{"formula": "VMo2Si", "sg": "Ama2", "xc": "r²SCAN", "unscreened Drude plasma frequency ħω_p [eV]": 4.27, "smallest principal Drude plasma energy ħω_p [eV]": 4.08, "lowest-energy plasmon [eV]": 21.92, "solar absorptance at zero transmittance [%]": 38, "luminous transmittance T_lum for a 10 nm thin film [%]": 12, "width of the photon-energy range with hyperbolic dispersion [eV]": 0.00}